Compound; Case; Method; Remark; Result
amorphous HfO₂ with 6.7 OH/nm²; "reaction [C2H5S]* + Hf(NMe2)4 → NMe2* + [C2H5S]Hf(NMe2)3 (Hf(NMe2)4 = tetrakis(dimethylamido)hafnium) at a full inhibitor layer of ethanethiol (bound by EtSH + OH* → C2H5S* + H2O; 3.3 per nm²), less one molecule per cell,, 1.19 nm² cell, gas at 10 Pa"; transition-state theory on optB88-vdW//r²SCAN+rVV10; "not checked against measurements; an unconfirmed saddle; one patch of a glass that a learned potential made; with estimated vibrations"; log10[k(250 °C)/s⁻¹] for the adsorbed precursor state reacting -0.3
bare ruthenium(0001); "reaction Ru(EtCp)(NC4H4) → Ru(EtCp)* + NC4H4* (Ru(EtCp)(NC4H4) = (ethylcyclopentadienyl)(pyrrolyl)ruthenium) at a full inhibitor layer of acetic acid (bound by AcOH → C2H3O2* + ½ H2; 7.6 per nm²), 1.57 nm² cell, gas at 10 Pa"; transition-state theory on optB88-vdW//r²SCAN+rVV10; "not checked against measurements; a structure isn't fully relaxed; a surface atom is drawn up, over an unknown barrier; from a constrained structure, not a true saddle; its electronic state is in doubt; the inhibitors move aside, over an unknown barrier; with estimated vibrations"; log10[k(250 °C)/s⁻¹] for the adsorbed precursor state reacting -61.5
monoclinic ZrO₂(1̄11), hydroxylated (4.5 bridging OH per nm²); "reaction Ru(tmm)(CO)3 → Ru(tmm)(CO)2* + CO (Ru(tmm)(CO)3 = tricarbonyl(trimethylenemethane)ruthenium) at a full inhibitor layer of acetylacetone (enol) (bound by Hacac + OH* → C5H7O2* + H2O; 3.0 per nm²), 1.33 nm² cell, gas at 10 Pa"; transition-state theory on optB88-vdW//r²SCAN+rVV10; "not checked against measurements; from a constrained structure, not a true saddle; with estimated vibrations"; log10[k(250 °C)/s⁻¹] for the adsorbed precursor state reacting -25.4
amorphous Si₃N₄ film surface with NH₂ and NH site densities of 4.3 and 4.3 nm⁻², respectively; "reaction [C2H3O2]* + MoO2Br2 → Br* + [C2H3O2]MoO2Br at a full inhibitor layer of acetic acid (bound by AcOH + NH2* → C2H3O2* + NH3; 4.3 per nm²), less one molecule per cell,, 1.16 nm² cell, gas at 10 Pa"; transition-state theory on HSE06-D3(BJ)//r²SCAN+rVV10; "not checked against measurements; from a constrained structure, not a true saddle; its edge-sharing tetrahedra may be unusually reactive; one patch of a glass that a learned potential made; the slab has a lower form; with estimated vibrations"; log10[k(400 °C)/s⁻¹] for the adsorbed precursor state reacting -3.2
amorphous SiO₂ with 4.1 OH/nm²; reaction GeH4 → GeH3* + H* (with the H going to the surface's O, opening one of the surface's Si-O bonds), 1.45 nm² cell, gas at 10 Pa; transition-state theory on rev-vdW-DF2//r²SCAN+rVV10; "this method missed its lab check on sticking probabilities; one patch of a glass that a learned potential made; the reference surface relaxed to a lower form; the slab has a lower form; with estimated vibrations"; log10[k(250 °C)/s⁻¹] for the adsorbed precursor state reacting -10.5
amorphous Al2O3 with 7.2 OH per nm²; "reaction O-H* + AlMe2(OiPr) → O-AlMe2* + iPrOH (AlMe2(OiPr) = isopropoxodimethylaluminium) at a full inhibitor layer of acetic acid (bound by AcOH + OH* → C2H3O2* + H2O; 5.4 per nm²), less one molecule per cell,, 1.11 nm² cell, gas at 10 Pa"; transition-state theory on rev-vdW-DF2//r²SCAN+rVV10; "not checked against measurements; one patch of a glass that a learned potential made; the reference layer relaxed to a lower form; the slab has a lower form; with estimated vibrations"; log10[k(250 °C)/s⁻¹] for the adsorbed precursor state reacting -3.6
bare TiN(100); "reaction [C5H7O2]* + Ru(EtCp)(dmpd) → dmpd* + [C5H7O2]Ru(EtCp)* (Ru(EtCp)(dmpd) = (2,4-dimethylpentadienyl)(ethylcyclopentadienyl)ruthenium) at a full inhibitor layer of acetylacetone (enol) (bound by Hacac → C5H7O2* + ½ H2; 3.4 per nm²), less one molecule per cell,, 1.78 nm² cell, gas at 10 Pa"; transition-state theory on optB88-vdW//r²SCAN+rVV10; "not checked against measurements; a structure isn't fully relaxed; from a constrained structure, not a true saddle; its electronic state is in doubt; with estimated vibrations"; log10[k(250 °C)/s⁻¹] for the adsorbed precursor state reacting -36.7
bare Cu(111); "reaction Hf(NMe2)4 → Hf(NMe2)3* + NMe2* (Hf(NMe2)4 = tetrakis(dimethylamido)hafnium) at a full inhibitor layer of 3-hexyne (bound by hexyne → C6H9* + ½ H2; 2.7 per nm²), less one molecule per cell,, 1.48 nm² cell, gas at 10 Pa"; transition-state theory on optB88-vdW//r²SCAN+rVV10; "not checked against measurements; an unconfirmed saddle; the inhibitors move aside, over an unknown barrier; with estimated vibrations"; log10[k(250 °C)/s⁻¹] for the adsorbed precursor state reacting -8.4
bare molybdenum(110); "reaction HfCl4 → HfCl4* (between the inhibitors) at a full inhibitor layer of (dimethylamino)trimethylsilane (bound by SiMe3(NMe2) → SiC5H14N* + ½ H2; 2.0 per nm²), 1.54 nm² cell, gas at 10 Pa"; transition-state theory on optB88-vdW//r²SCAN+rVV10; "not checked against measurements; from a constrained structure, not a true saddle; the inhibitors move aside, over an unknown barrier; the top may be a constrained point on the way into the layer; with estimated vibrations"; log10[k(250 °C)/s⁻¹] for the adsorbed precursor state reacting 9.1
amorphous TiO₂ with 4.1 OH/nm²; "reaction [C5H6N]* + Ru(tmm)(CO)3 → [C5H6N]Ru(tmm)(CO)2* + CO (Ru(tmm)(CO)3 = tricarbonyl(trimethylenemethane)ruthenium) at a full inhibitor layer of pyridine (bound by pyridine + H* → C5H6N*; 1.4 per nm²), 1.46 nm² cell, gas at 10 Pa"; transition-state theory on ωB97M-V//r²SCAN+rVV10; "not checked against measurements; from a constrained structure, not a true saddle; one patch of a glass that a learned potential made; the reference layer relaxed to a lower form; with estimated vibrations"; log10[k(250 °C)/s⁻¹] for the adsorbed precursor state reacting -9.1
Cu₂O(100) slab with 5.6 bridge-bonded OH per nm² (native Cu oxide model); reaction O-H* + AlMe2(OiPr) → O-AlMe(OiPr)* + CH4 (AlMe2(OiPr) = isopropoxodimethylaluminium), 1.43 nm² cell, gas at 10 Pa; transition-state theory on optB88-vdW//r²SCAN+rVV10; "r2SCAN+rVV10 missed its lab check on sticking probabilities; includes a rearrangement of the surface; with estimated vibrations"; log10[k(250 °C)/s⁻¹] for the adsorbed precursor state reacting 7.8
bare W(110); "reaction Mo(NMe2)4 → Mo(NMe2)3* + NMe2* (Mo(NMe2)4 = tetrakis(dimethylamido)molybdenum) at a full inhibitor layer of acetic acid (bound by AcOH → C2H3O2* + ½ H2; 7.4 per nm²), 1.48 nm² cell, gas at 10 Pa"; transition-state theory on rev-vdW-DF2//r²SCAN+rVV10; "not checked against measurements; from a constrained structure, not a true saddle; the inhibitors move aside, over an unknown barrier; with estimated vibrations"; log10[k(250 °C)/s⁻¹] for the adsorbed precursor state reacting -69.1